Q: What does r2SCAN give for the 197Au Mössbauer effect in Y2Cu3AuAl4 (P-4m2)?
A: The Au Mössbauer ΔE_Q is -1.23 mm/s, the principal component of the electric field gradient at the gold site is -11.6 ×10²¹ V/m² and the Au quadrupolar asymmetry parameter η_Q is 0.00.

Q: What does r2SCAN give for a random mixed crystal of Ru0.5Co0.5Si (P213)?
A: The mean absolute spin magnetic moment within Ru atomic spheres is 0.13 μB and the mean absolute spin magnetic moment within Co atomic spheres is 0.85 μB.

Q: What does r2SCAN give for Fr3Hg2F7 (I4/mmm)?
A: The principal component of the electric field gradient at the mercury site is -6.85 ×10²¹ V/m², the Hg quadrupolar asymmetry parameter η_Q is 0.00, the Hg quadrupolar coupling constant C_Q (absolute value) is 64.1 MHz and the highest nuclear quadrupole resonance frequency of mercury is 32.1 MHz.

Task: estimate the r2SCAN result for CdAl2SeS3 (P1).
Answer: lattice vibrational free energy at 298 K 0.0 meV/atom

Q: What does r2SCAN give for the 197Au Mössbauer spectrum of Cu3Au (Pmmn)?
A: The Au Mössbauer ΔE_Q is 0.22 mm/s, the principal component of the electric field gradient at the gold site is 2.07 ×10²¹ V/m² and the Au quadrupolar asymmetry parameter η_Q is 0.07.

Task: estimate the r2SCAN+rVV10 shifted to the HSE06 gap result for LiSc2I6 (P-1).
Answer: n(589 nm) 1.52

Q: What does GW (G0W0 from r2SCAN) give for La3GaO6 (Cmc21)?
A: The calculated band gap E_g is 5.89 eV.

Q: What does r2SCAN give for PdPtAl (P63/mmc)?
A: The principal component of the electric field gradient at the platinum site is -20.4 ×10²¹ V/m² and the Pt quadrupolar asymmetry parameter η_Q is 0.00.

Task: estimate the r2SCAN with HSE06 band edges result for substitutional Dy on the Cu site in VCu2RbS4 (Ama2) (4b position, fractional coordinates 0.25, 0.4, 0.25) (remark: further charges may be stable; 4f levels left out).
Answer: donor level (+/0) above E_v 1.18 eV and donor level (+/0) below E_c 0.97 eV

Q: What does r2SCAN give for Ni2AuSn4 (R-3m)?
A: The principal component of the electric field gradient at the gold site is -22.9 ×10²¹ V/m², the Au quadrupolar asymmetry parameter η_Q is 0.00, the Au quadrupolar coupling constant C_Q (absolute value) is 304 MHz and the highest nuclear quadrupole resonance frequency of gold is 152 MHz.

Task: estimate the r2SCAN+rVV10 result for Sr3Ca2P3 (P63/mcm).
Answer: phosphorus 3p occupation number per atom 4.9 and mean energy of the filled phosphorus 3p states measured from the valence band edge -2.14 eV

Task: estimate the r2SCAN result for Ra2LuIrO6 (Fm-3m).
Answer: spin wave stiffness parameter D_sw 456 meV Å² and magnetic exchange stiffness (A_ex) 2.5 pJ/m

Q: What does HSE06 give for N on Sb's site in half-Heusler YPdSb (F-43m)?
A: The acceptor level (0/-) above E_v is 0.08 eV and the acceptor level (0/-) below E_c is 0.35 eV.

Q: What does r2SCAN+rVV10 with HSE06 band edges give for La on Ba's site in Ba(OH)I (Pnma) (in the growth that favours it most) (remark: further charges may be stable)?
A: The defect formation energy of the +1 charge state for E_F at the valence band edge is -1.50 eV.

Q: What does r2SCAN give for YBO2Se (Cmc21)?
A: The hole effective mass including the polaron correction is 2.2 m_0.

Task: estimate the r2SCAN + SOC result for CoNiPt (Imm2).
Answer: μ_orb of Co (spins ∥ c) 0.070 μB, μ_orb of Ni (spins ∥ c) 0.039 μB, μ_orb of Pt (spins ∥ c) 0.085 μB, m_orb(Ni) for M ∥ b 0.035 μB and m_orb(Pt) for M ∥ b 0.091 μB

Q: What does r2SCAN + SOC give for TaVPt6 (P4/mmm)?
A: The μ_orb of Ta (spins ∥ c) is -0.045 μB and the Ta orbital magnetic moment (spin quantization axis along a) is -0.031 μB.

Q: What does r2SCAN+rVV10 give for Ag2SnTe3 (Cmc21)?
A: The square root of the a-axis mean-square displacement of Ag at 298 K is 0.198 angstrom, the rms displacement u_rms of Ag along [010] at T = 298 K is 0.210 angstrom, the Ag c-axis RMS displacement at 298 K is 0.204 angstrom, the square root of the a-axis mean-square displacement of Sn at 298 K is 0.134 angstrom, the rms displacement u_rms of Sn along [010] at T = 298 K is 0.133 angstrom and the Sn c-axis RMS displacement at 298 K is 0.128 angstrom.

Q: What does r2SCAN+rVV10 give for Cr2IrTe6 (C2/m)?
A: The principal component of the electric field gradient at the iridium site is 3.52 ×10²¹ V/m² and the Ir quadrupolar asymmetry parameter η_Q is 0.64.

Task: estimate the r2SCAN + SOC result for V2FeRh3 (Cmmm).
Answer: magnetocrystalline anisotropy energy per unit volume 0.57 MJ/m³ and MAE 0.094 meV per magnetic atom

Task: estimate the r2SCAN with HSE06 band edges result for interstitial Ga (Ga_i) in chalcopyrite silver selenogallate (growth conditions giving the lowest defect formation energy) (remark: further charges may be stable).
Answer: defect formation energy E^f for a mid-gap Fermi level 1.94 eV

Q: What does r2SCAN + SOC give for FePt4 (R-3m)?
A: The Fe orbital magnetic moment (spin quantization axis along a) is 0.060 μB.

Q: What does r2SCAN+U give for EuY2F8 (Cm)?
A: The Curie temperature T_C is 0.18 K, the T_MFA is 0.65 K, the Weiss temperature is 0.65 K and the bandwidth of the spin-wave dispersion is 0.095 meV.

Task: estimate the r2SCAN with HSE06 band edges result for a substitutional Ti impurity at the Al site (Ti_Al) in 4H-aluminium nitride (at (0, 0, 0), Wyckoff 2a).
Answer: acceptor level (0/-) below E_c 0.28 eV